CdCr2S4 thiospinel, phosphorus replacing sulfur (PS), with 6.25% phosphorus
functional: DFT (r2SCAN)
cell parameter a: 10.28 Å
average bond length at the dopant site (4 nearest neighbors): 2.421 Å
relative variation of the volume per atom: -0.024 %

In3Ga4AlSb8 (Pm, No. 6), tin replacing indium (SnIn) (site 1 of 3), site fraction 1/6
functional: DFT (r2SCAN)
cell parameter a: 7.769 Å
lattice constant b: 4.463 Å
unit-cell parameter c: 14.78 Å
average bond length at the dopant site (4 nearest neighbors): 2.849 Å
relative variation of the volume per atom: 0.977 %